Calculations on a Ga atom (bonded to 4 O; 3.67 Å from the defect) at an O vacancy holding two H (charge +2; as one H on metal and a hydroxyl; the missing O was bonded to 2 In and 2 Zn; nearest metals Zn at 1.7 Å, Zn at 1.9 Å, In at 2.9 Å, In at 3.4 Å and Ga at 3.5 Å) in InGaZnO4 (amorphous, quench rate = 270 K/ps) with DFT (r2SCAN) (remark: such values missed their lab check; a learned potential made the glass; includes a lasting rearrangement of the glass) yield a nuclear quadrupole coupling constant C_Q of ⁷¹Ga of -18.5 MHz and a quadrupolar asymmetry parameter ηQ of 0.83.